DFT results

Task: estimate the DFT (r2SCAN) result for hexagonal Ca6La6O3(BO3)7F3 [P-6].
Answer: net magnetic moment 0.00 μB per atom

Q: What does DFT (r2SCAN) give for monoclinic K2ThO3 [C2/m]?
A: The net magnetic moment is 0.00 μB per atom.

Task: estimate the DFT (PBEsol) result for tetragonal LuSbTe [P4/nmm].
Answer: net magnetic moment 0.00 μB per atom

Q: What does hybrid DFT (HSE06) give for tetragonal SrZnF4 [I4_1/a]?
A: The net magnetic moment is 0.00 μB per atom.

Task: estimate the DFT (PBEsol) result for hexagonal La2ThBe3Si3 [P6_3/mcm].
Answer: net magnetic moment 0.00 μB per atom

Task: estimate the r²SCAN+D4 result for orthorhombic AgICl4 [Ibam].
Answer: net magnetic moment 0.00 μB per atom

Q: What does DFT (r2SCAN) give for cubic MgPt2Ga [Fm-3m]?
A: The net magnetic moment is 0.00 μB per atom.

Q: What does r²SCAN+rVV10 give for CdP2 [I4122]?
A: The net magnetic moment is 0.00 μB per atom.

Task: estimate the DFT (r2SCAN) result for Li5BiO5 [C2/m].
Answer: net magnetic moment 0.00 μB per atom

Q: What does DFT (r2SCAN) give for cubic AcB6 [Pm-3m]?
A: The net magnetic moment is 0.00 μB per atom.

Q: What does DFT (r2SCAN) give for tetragonal LiIrGa2 [P4/mmm]?
A: The net magnetic moment is 0.00 μB per atom.

Task: estimate the DFT (r2SCAN) result for Rh2Pt [Pnma].
Answer: net magnetic moment 0.00 μB per atom